Computed values

Q: What does GGA-PBEsol give for Co2 Fe1 Ni2 [R3m] (-0.75% biaxial strain in the (0001) plane)?
A: The volume is 10.4 Å³ per atom.

Q: What does r²SCAN give for Br3 Cs1 Pd1 [P6₃/mmc] (on the lattice of CsNiBr3)?
A: The density of states within about 0.2 eV of the Fermi level is 0.971 states/eV per atom.

Q: What does r²SCAN give for Si8 Ta1 W3 [C2/m]?
A: The volume is 13.7 Å³ per atom.

Q: What does r²SCAN+SOC give for Fr4 Mg1 P2 [R3̄m]?
A: The volume is 48.2 Å³ per atom.